Computed values

Within r²SCAN, SnZnMg2 in P4/mmm is found to have a ratio of absorption cross-section to particle volume for a small sphere suspended in water at wavelengths of 400 to 700 nm of 6.5 μm²/μm³ and a ratio of absorption cross-section to particle volume for a small sphere suspended in water at wavelengths of 700 to 1350 nm of 4.6 μm²/μm³.
Within r²SCAN+rVV10, C9H3Co2FO6 in C2/c is found to have a shortest H–C bond length of 1.08 Å, a shortest C–O bond length of 1.24 Å, a minimum C–C interatomic distance of 1.39 Å, a shortest Co–O bond length of 1.95 Å and a shortest Co–F bond length of 2.09 Å.